{"compound": "NiTe6O13", "space_group": "R-3", "method": "r²SCAN+U shifted to the HSE06 gap", "refractive index at 589 nm (across c)": 2.31, "refractive index at 589 nm (along c)": 2.22}
{"compound": "Mg14CoSn", "space_group": "P-6m2", "method": "r²SCAN", "nearest neighbours (Mg–Co) [Å]": 2.98, "nearest neighbours (Mg–Mg) [Å]": 3.03, "nearest neighbours (Mg–Sn) [Å]": 3.13}
{"compound": "rhombohedral NiMnS3", "space_group": "R-3, rhombohedral", "method": "r²SCAN", "spin polarisation of current [%]": 9}
{"compound": "tetragonal Sr3CaMn2O5S2", "space_group": "I-4m2, tetragonal", "method": "r²SCAN", "bulk modulus [GPa]": 94}
{"compound": "triclinic CuZnP2O7", "space_group": "P-1, triclinic", "method": "r²SCAN", "gap slope with pressure [meV/GPa]": -7.1, "calculated gap slope with log volume [eV]": 0.82, "calculated least direct gap slope with log volume [eV]": 0.68, "log moment slope with log volume": 0.06, "hydrostatic bulk modulus [GPa]": 115}
{"compound": "orthorhombic ScZnGa2", "space_group": "Cmcm, orthorhombic", "method": "r²SCAN", "electrons per atom (filled shells, Sc 3d)": 2.0, "band centre from the Fermi level (filled shells, Sc 3d) [eV]": -1.92, "electrons per atom (filled shells, Zn 3d)": 9.9, "band centre from the Fermi level (filled shells, Zn 3d) [eV]": -7.93, "electrons per atom (filled shells, Ga 4s)": 1.2, "band centre from the Fermi level (filled shells, Ga 4s) [eV]": -6.91}
{"compound": "rhombohedral K4PbF6", "space_group": "R-3c, rhombohedral", "method": "r²SCAN", "hole mass (in the ab plane) [m_e]": 7.5, "hole mass (along c) [m_e]": 7.9}
{"compound": "orthorhombic Fr2Ag2HfSe4", "space_group": "C222, orthorhombic", "method": "HSE", "calculated band gap [eV]": 2.6}